The Li<sub>Zn</sub> defect in tetragonal Zn<sub>2</sub>SnSe<sub>4</sub> (space group No. 82) (Wyckoff site 2a, x = 0, y = 0, z = 0) was studied in r²SCAN+rVV10 with HSE06 band edges, where its (0/−1) defect level above the top of the valence band equals 0.07 eV and its (0/−1) defect level below the bottom of the conduction band equals 1.70 eV. Within DFT-HSE06, Fe on Ga's site next to interstitial Be in wurtzite GaN (space group P63mc) is found to have a (+2/+1) defect level above the top of the valence band of 1.21 eV, a (+2/+1) defect level below the bottom of the conduction band of 1.99 eV, a (+1/0) defect level above the top of the valence band of 3.10 eV and a (+1/0) defect level below the bottom of the conduction band of 0.09 eV. A nearest-neighbor S<sub>O</sub>–C<sub>O</sub> pair in monoclinic gallium(III) oxide was studied in DFT-HSE06 (remark: C_O–S_O(+4) may not be converged; the host may rearrange around C_O–S_O(+4)), where its (+4/+2) defect level above the top of the valence band equals 1.67 eV and its (+4/+2) defect level below the bottom of the conduction band equals 2.52 eV. The v<sub>Hg</sub> defect in wurtzite-stannite Cu<sub>2</sub>HgGeS<sub>4</sub> (space group No. 31) was studied in r²SCAN with HSE06 band edges (remark: further charges may be stable), where its (0/−1) defect level above the top of the valence band equals 0.05 eV, its (0/−1) defect level below the bottom of the conduction band equals 1.13 eV, its (−1/−2) defect level above the top of the valence band equals 0.20 eV and its (−1/−2) defect level below the bottom of the conduction band equals 0.99 eV.